Q: What does r2SCAN meta-GGA give for a substitutional tantalum impurity at the hafnium site complexed with a substitutional carbon impurity at the oxygen site in hafnium zirconate [Pc, No. 7] (polar orthorhombic phase, Hf and Zr in alternate (001) planes, charge -1, on the O site with 2 Hf at 2.12 to 2.24 Å and 2 Zr at 2.15 to 2.26 Å, atom: Ta with 1 C at 1.94 Å and 6 O at 2.00 to 2.29 Å, part of the defect)?
A: The ground-state Bader charge of Ta is 2.66 e.

Task: estimate the TASK result for B on Si's site with added H near the interface of pseudomorphic Si0.75Ge0.25 on Si(001) (0.7 Å into the Si0.75Ge0.25 from interface 1) (remark: one site in one model; a metastable level in HSE06; the passivant doesn't stay bonded at the defect; the same calculation in HSE06 missed its lab check).
Answer: (-1/-2) charge transition level above the VBM of Si0.75Ge0.25 0.36 eV

Task: estimate the optB88-vdW//rev-vdW-DF2 result for the reaction Zr(N(CH3)2)2* → Zr(CH3NCH2)(N(CH3)2)* + H* on Al-terminated D023-ZrAl3(110) (remark: this method puts whole depositions too far uphill).
Answer: reaction energy for separately adsorbed reactants and products 0.04 eV

Q: What does HSE06 on r2SCAN geometries give for a Zn atom (bonded to 4 O at 1.91 to 2.07 Å) in amorphous gallium-zinc oxide (1:2 Ga:Zn) (defect-free, quenched sample 4) (remark: such values missed their lab check; a learned potential made the glass)?
A: The C_Q(⁶⁷Zn) is 32.1 MHz.

Task: estimate the DFT (PBEsol) result for the band of the bend of OH bonded to two Hf (the lower in wavenumber of 2 such; 3 modes per cell) at the reacting site before the step N-H* + MoO2Cl2 → N-MoO2Cl* + HCl on aminated m-HfO2(001) (bridging NH2: 3.8 nm⁻², bridging OH: 3.8 nm⁻²) (1.1 nm² cell) (remark: not checked against measurements; rough, from few k-points).
Answer: in-plane infrared intensity I_x + I_y per cell 280 km/mol

Task: estimate the r2SCAN meta-GGA result for an extra Rh atom in amorphous LaAlO3 (charge +1, mean over cells' lowest sites) (remark: this method missed its lab check; a learned potential made the glass).
Answer: nearest-neighbor distance of Rh 2.04 Å

Q: What does PBE0-D3(BJ)/SMD//B3LYP-D4 give for the aqueous cleavage of the Si-O bond of Si(OH)3-OC2H5 (a cluster model of deposited SiO2) by HF with H3O⁺ (3 further explicit waters, etchant at 1 mol/L, its parts already together, an alternative to the lowest path found, associative path) (remark: this method missed its lab check)?
A: The maximum Gibbs energy rise from the reactants or any minimum to a later transition state at 25 °C is 69.7 kJ/mol.

Task: estimate the harmonic transition-state theory on rev-vdW-DF2 result for the reaction Ir(acac)(CO)2* → Ir(CO)2* + acac* on Ir(111) precovered with 5.0 O per nm² (1.61 nm² cell, acac: acetylacetonate) (remark: this method missed its lab check on clean surfaces' barriers; only an estimate, as no saddle converged; may be too fast, as any rise to the separated fragments isn't counted).
Answer: lg(k_fwd/s⁻¹) at 200 °C 2.2, lg(k_fwd/s⁻¹) at 300 °C 4.1, lg(k_fwd/s⁻¹) at 400 °C 5.5 and log10 of the reactive sticking coefficient at 300 °C, neglecting site blocking by the layer 0.0

Task: estimate the HSE06 hybrid DFT result for a substitutional beryllium impurity at the boron site complexed with a substitutional beryllium impurity at the boron site in h-boron nitride [P6_3/mmc, No. 194] (at the measured lattice, charge -1, spin 1/2, about C2 symmetry, nucleus: Be with 3 N at 1.55 to 1.58 Å, part of the defect, 1.58 Å from the atom with the most spin, mean of 2 alike).
Answer: local p-channel spin population (PAW-sphere projection) 0.011 electrons

Task: estimate the r2SCAN ΔSCF on r2SCAN+rVV10 geometries result for a surface Ni atom (bonded to H and 5 Si, and to Si of the adsorbate; 0.2 Å above the adsorbate-free surface's top heavy atom) beside intact adsorbed SiH3(NMe2) on pristine (010) facet of Pnma NiSi (smallest lattice constant b) (coverage 0.89 per nm²) (remark: its lab check passed, but had no case like this; the thin slab distorts; the surface is metastable, as it has a lower form; its calibration, in a metal, may not carry over).
Answer: Ni 2p3/2 BE (vs. E_F, one-point calibration to experiment) 853.28 eV

Q: What does HISS give for a missing gallium atom complexed with a substitutional zirconium impurity at the gallium site in β-gallium sesquioxide [C2/m, No. 12] (on the Ga site with 4 O neighbours at a mean 1.84 Å and the Ga site with 4 O neighbours at a mean 1.84 Å, net spin 1 μB at charge -1 and 0 μB at charge -2, in a metastable form at charge -1) (remark: it has rearranged away from the named sites; one charge is never the lowest (negative U); the host also self-traps holes; such values missed their lab check)?
A: The vertical luminescence energy for valence-band hole capture, initial defect charge -2 is 0.70 eV and the vertical excitation energy from the VBM to the defect level, initial charge state -1 is 3.66 eV.

Task: estimate the PBE0-D3(BJ) on r2SCAN+rVV10 geometries result for one He atom in GeSe2 with an amorphous structure (remark: not checked against measurements; a learned potential made the glass).
Answer: activation energy for permeation, from the gas phase to the top of the easiest path through the glass (median of 5 cells) 0.25 eV and median percolation barrier for diffusion through 5 glass cells, each measured from its deepest site 0.29 eV

Task: estimate the CCSD(T)//ωB97X-D3(BJ) result for the gas-phase dissociation GaCl3(SMe2) → GaCl3 + Me2S (remark: not checked against measurements).
Answer: bond dissociation energy at 0 K 1.15 eV

Q: What does HSE06 hybrid DFT give for a substitutional sulfur impurity at the oxygen site complexed with a substitutional nitrogen impurity at the oxygen site in zinc monoxide (charge +2, spin 1/2, about C1 symmetry, nucleus: O with 4 Zn at 1.96 to 1.99 Å, 3.05 Å from the atom with the most spin)?
A: The local p-channel spin population (PAW-sphere projection) is 0.021 electrons.

Task: estimate the r2SCAN meta-GGA result for Fe GB diffusion in fcc Al (along the Σ7 (321)[-111] symmetric tilt GB) (remark: this method missed its lab check; metastable, as the host can rebuild around the defect).
Answer: ΔE for moving the solute from its most stable bulk Al site to the segregation site (negative = downhill) -0.67 eV

Task: estimate the r2SCAN+rVV10 result for a shorted capacitor of tetragonal (P4mm) BaTiO3 (001) on SrO-ended SrRuO3(001) and under Pt(001) (17 cation planes thick, ending in TiO2, cubic perovskite SrRuO3 and fcc Pt strained to fit the film, abrupt single-domain model, polarized away from the top interface) (remark: not checked against measurements; sensitive to spin; a band edge is near the Fermi level in r2SCAN+rVV10, so carriers may spill into the film).
Answer: electric displacement at the centre of the film 32.3 μC/cm2

Q: What does r2SCAN meta-GGA give for a Zn atom (bonded to 4 O; 3.33 Å from the defect) at an O vacancy holding one H (charge -1; as H on metal; the missing O was bonded to 1 Ga and 3 Zn; nearest metals Zn at 1.7 Å, Ga at 1.7 Å, Zn at 1.8 Å, Zn at 2.1 Å and Zn at 3.7 Å) in amorphous Ga-Zn oxide (Ga:Zn = 1:1) (remark: not checked against measurements; a learned potential made the glass; it may ionize in a larger cell; metals trap two of the electrons; without the cell's charged background, about 0.2 eV higher per unit of positive charge; with the core hole its sign may differ)?
A: The ΔE_B(Zn 1s, initial state) with respect to the pristine-film Zn average is -0.05 eV and the initial-state chemical shift of the Zn 1s XPS binding energy from the same atom's defect-free value is -0.12 eV.

Task: estimate the r2SCAN meta-GGA result for an O atom (bonded to 1 In and 2 Ga; 3.41 Å from the defect) at interstitial H (charge -1; as H on metal; nearest metals Zn at 1.8 Å, In at 1.9 Å, Ga at 2.9 Å, Zn at 2.9 Å and In at 3.1 Å) in amorphous multicomponent oxide with In, Ga and Zn cations in a mole ratio of 1:4:1 (remark: such values missed their lab check; a learned potential made the glass; usually not the lowest form at this charge).
Answer: NQCC C_Q for ¹⁷O 5.82 MHz and EFG asymmetry parameter η 0.39

Task: estimate the TASK on r2SCAN geometries result for SiGe (F-43m) with Be replacing 3.12% of the Ge atoms (7.3×10²⁰ cm⁻³) (ordered alloy, periodic array of neutral dopants, at the undoped r2SCAN lattice, no spin-orbit coupling) (remark: not checked against measurements).
Answer: energy shift of the top of the valence band on doping, with the cores of the host atoms lined up 0.197 eV, VBM spectral weight 95 %, Be character of the VBM 3.2 %, E_C(doped) − E_C(undoped) with the host cores aligned 0.092 eV, band-unfolding weight of the CBM state 99 % and fraction of the conduction band edge state on beryllium 0.2 %

Task: estimate the r2SCAN+rVV10 result for wurtzite-type GaN with zinc substituted on 8.33% and zirconium on 8.33% of the cation sites ((0001) film at 0% biaxial strain, one quasi-random Ga40Zn4Zr4N48 cell, lowest unconstrained path found for polarization reversal in 48 formula units) (remark: not checked against measurements).
Answer: ΔE_sw (switching barrier) 103.4 meV per formula unit

Q: What does HSE06 hybrid DFT give for a Ge atom (bonded to 1 Si at 2.41 Å and 2 Ge at 2.46 to 2.52 Å; 2.1 Å from the defect's centre; 6.2 Å into the Si0.5Ge0.5 from the interface) at a Si vacancy (charge -1; spin moment 1 μB; 4.9 Å into the Si0.5Ge0.5 from the interface) in a stack of Si0.5Ge0.5 grown pseudomorphically on Si(001) (remark: one small model of the interface)?
A: The ground-state intrinsic atomic orbital charge q_IAO of Ge is -0.14 e.

Task: estimate the ωB97X-D3(BJ) result for the transition state for the gas-phase protolysis reaction WO2Cl2 + CH3CH2OH → WO2(CH3CH2O)Cl + HCl (singlet path).
Answer: length of the W-Cl bond being cleaved 2.75 Å, Mayer bond order of the scissile tungsten–chlorine bond 0.38, length of the H-O bond being cleaved 1.32 Å, Mayer bond order of the scissile hydrogen–oxygen bond 0.28, r_W–O (forming bond) 1.97 Å and Mayer bond order of the forming W-O bond 0.76

Task: estimate the TASK on r2SCAN geometries result for Zn2SnO4 (P4122) with Ga on 6.25% of the Zn sites (1.5×10²¹ cm⁻³) (periodic array of neutral dopants, site beside 6 O, at the undoped r2SCAN lattice, site symmetry 2, no spin-orbit coupling) (remark: the same calculation in HSE06 missed its lab check; another form is close in energy, and other methods may prefer it).
Answer: calculated E_g(charged) − E_g(neutral) for the undoped host with as many extra electrons in jellium -0.055 eV, increase in the optical gap ΔE_g,opt (undoped host, equal electron density in jellium) 1.244 eV, electron optical effective mass (undoped host, same electron concentration, jellium background) 0.481 m_e and unscreened Drude plasma energy with the dopants replaced by jellium at the same free-electron density 2.10 eV

Task: estimate the HSE06 on r2SCAN+rVV10 geometries result for Lu-substituted m-phase HfO2 (P21/c) with a Lu cation fraction of 6.25% and a compensating O-vacancy fraction of 1.56% (clamped to the polar phase's (111) plane at 0% biaxial strain, in its own lowest orientation, one quasi-random Hf30Lu2O63 cell) (remark: not checked against measurements; the monoclinic phase is strongly distorted).
Answer: E_HOMO − E_HOMO(polar Pca2_1 film), anion-aligned -0.10 eV and ΔE_CBM vs polar Pca21 film (anion alignment) 0.24 eV

Task: estimate the r2SCAN meta-GGA result for diffusion of the interstitial Cu along the Σ17 (410)[001] symmetric tilt grain boundary in rock-salt TiN (remark: not checked against measurements; not relaxed in its magnetic state).
Answer: E_seg relative to the same defect in bulk TiN (negative = bound) -7.25 eV

Task: estimate the HSE06 hybrid DFT result for Ge- and Ce-codoped o-ZrO2 (Pca2₁), Ge at 6.25% and Ce at 6.25% of the cation sublattice (stress-free, one quasi-random Zr28Ge2Ce2O64 cell, single domain, axis 1 the long one and 3 along the polarization as counted from fluorite) (remark: not checked against measurements; the polar phase is strongly distorted).
Answer: stiffness tensor element c44 61 GPa, stiffness tensor element c55 17 GPa and stiffness tensor element c66 77 GPa

Q: What does r2SCAN+rVV10 give for the reaction H* + H* → H2(g) (recombinative desorption) at two top atoms that face each other across a trough (In-H and P-H) on otherwise clean (110)-oriented InP surface (1.47 nm² cell)?
A: The Bader partial charge of the reacting indium atom at the transition state is 0.95 e and the Bader partial charge of the reacting phosphorus atom at the transition state is -0.71 e.

Task: estimate the result of a mean-field microkinetic model on r2SCAN+rVV10//rev-vdW-DF2 (worse than guessing on published processes) for thermal ALD of TiSi2 on Si/Ti-terminated C54-TiSi2(131) (axes a < b < c) from Ti(CH3)2Cp2, then SiH4 (doses: 10 Pa for 2 s then 100 Pa for 10 s, with 5 s purges) (remark: this model missed its lab check; the model has no sink for the precursor's carbon, so any that stays limits growth; saturation is unsure, as dense layers rebuild the surface; no growth of TiSi2, with solid C favoured; that may be false, as this functional puts deposition too far uphill).
Answer: net Si atom uptake per ALD cycle at 100 °C 0.00 atoms/nm², net Ti atom uptake per ALD cycle at 100 °C 0.00 atoms/nm², net Si atom uptake per ALD cycle at 400 °C 0.00 atoms/nm² and net Ti atom uptake per ALD cycle at 400 °C 0.00 atoms/nm²

Task: estimate the DD-r2SCAN + one-dimensional multiphonon theory with HSE06 coupling result for interstitial H in cubic Y2O3 [Ia-3] (net spin 1 μB at charge 0 and 0 μB at charge -1, in a metastable form at charge 0) (remark: one charge is never the lowest (negative U); the host also self-traps holes; from an extrapolated curve; such values missed their lab check badly, and real capture can be far faster).
Answer: direct non-radiative multiphonon capture cross-section for holes at 300 K, defect initially in charge state -1 7.9e-17 cm²

Q: What does r2SCAN meta-GGA give for an O atom (bonded to 1 In and 3 Zn; 3.16 Å from the defect) at interstitial H (charge -1; as H on metal; nearest metals Zn at 1.5 Å, Zn at 1.8 Å, Zn at 2.1 Å, Zn at 2.7 Å and Zn at 3.1 Å) in amorphous In-Zn oxide (In:Zn = 1:3) (remark: such values missed their lab check; a learned potential made the glass; usually not the lowest form at this charge)?
A: The NQCC C_Q for ¹⁷O is 3.20 MHz and the EFG asymmetry parameter η is 0.36.

Task: estimate the HSE06 ΔSCF on r2SCAN+rVV10 geometries result for a surface O atom (bonded to O and 3 La; 1.4 Å below the adsorbate-free surface's top heavy atom) beside reacted ClF3 (split into ClF (on La) and 2 × F (on La)) on adsorbate-free hexagonal La2O3(0001) (coverage 0.83 per nm²) (remark: its lab check passed, but had no case like this; other products may be lower; a little less sure, as it converged slowly).
Answer: O 1s core ionization energy (relative to the vacuum level of the surface with no adsorbate, calibrated using one experimental peak) 536.25 eV

Task: estimate the harmonic transition-state theory on rev-vdW-DF2 result for the reaction WH2Cp2* + H* → WH2(Cp)* + CpH* on W(110) (remark: this method missed its lab check on barriers; an adsorbate's ring lies on the surface, and has nearly left its metal; the saddle is only one stage's, and another may be higher; the barrier may be far too high, as the path may not begin at the reactant's lowest pose; DFT didn't follow the whole path).
Answer: log10(k_f/s⁻¹) at 200 °C, per site at unit coverages -3.0, log10(k_f/s⁻¹) at 300 °C, per site at unit coverages -0.2 and log10(k_f/s⁻¹) at 400 °C, per site at unit coverages 1.7